Calculated properties

MgBeSn2P4 (I-4), Pr on Mg's site; r2SCAN with HSE06 band edges; zero phonon line (hole capture at charge -1): 1.45 eV; relaxation energy (hole capture at charge -1): 0.69 eV; mean phonon energy (hole capture at charge -1): 14 meV; lower bound on the Huang Rhys factor (hole capture at charge -1): 49.1; classical barrier to nonradiative capture (hole capture at charge -1): 0.21 eV; emission peak if radiative (hole capture at charge -1): 0.76 eV
3C-SiC (F-43m), Co at an interstitial site; HSE; zero phonon line (hole capture at charge 0): 1.53 eV; relaxation energy (hole capture at charge 0): 0.42 eV; mean phonon energy (hole capture at charge 0): 83 meV; lower bound on the Huang Rhys factor (hole capture at charge 0): 5.0; classical barrier to nonradiative capture (hole capture at charge 0): 0.75 eV; emission peak if radiative (hole capture at charge 0): 1.12 eV
ICl3 (P21/c), O on Cl's site, site 4e at 0.25 0.75 0.3; r2SCAN+rVV10 with HSE06 band edges; zero phonon line (electron capture at charge 0): 1.31 eV; relaxation energy (electron capture at charge 0): 0.76 eV; mean phonon energy (electron capture at charge 0): 38 meV; lower bound on the Huang Rhys factor (electron capture at charge 0): 19.8; classical barrier to nonradiative capture (electron capture at charge 0): 0.10 eV; emission peak if radiative (electron capture at charge 0): 0.55 eV
Ba2TeSe2 (I4/mmm), vacancy on the Se sublattice; r2SCAN+rVV10 with HSE06 band edges (remark: further charges may be stable); zero phonon line (electron capture at charge +2): 1.77 eV; relaxation energy (electron capture at charge +2): 0.97 eV; mean phonon energy (electron capture at charge +2): 18 meV; lower bound on the Huang Rhys factor (electron capture at charge +2): 53.9; classical barrier to nonradiative capture (electron capture at charge +2): 0.17 eV; emission peak if radiative (electron capture at charge +2): 0.80 eV